{"compound": "Mo4Se6TeS", "space_group": "P1", "method": "LDA", "remark": "doubtful: it includes the strain energy of another functional's geometry", "E_mix (ref. Mo2Se3Te and Mo2Se3S, both P-1) [meV/atom]": 3.335}